PBEsol gives t-phase Hf0.5Zr0.5O2 (P42/nmc) with 6.25% Gd (cation-site basis) and 1.56% compensating O vacancies (O-site basis) (film constrained in plane to the (111) net of the polar phase, biaxially strained by 0%, own lowest-energy orientation, alloy modeled by one Hf15Zr15Gd2O63 SQS) (remark: the same calculation in r2SCAN+rVV10 missed its lab check; the tetragonal cell is distorted, and is tetragonal only on average) a mean strain-clamped static permittivity, electronic plus ionic of 37.0, a static permittivity normal to the film at fixed strain, with its fourfold axis at about 55° to the film's normal of 39.3, a lowest eigenvalue of the clamped static dielectric tensor of 24.9, an intermediate principal value of the clamped static dielectric tensor of 38.0 and a greatest principal value of the static relative permittivity tensor at zero strain change of 48.3.